Computed values

tetragonal CsPb2Br5
functional: HSE06+D3
isotropic shear modulus: 11.5 GPa
isotropic Young's modulus: 28.7 GPa
isotropic Poisson's ratio: 0.245
elastic constant C11: 39.7 GPa
elastic constant C12: 22.2 GPa
elastic constant C13: 10.3 GPa

EuVO4 (space group I41/amd)
functional: PBE
spin moment of Eu: 6.03 μB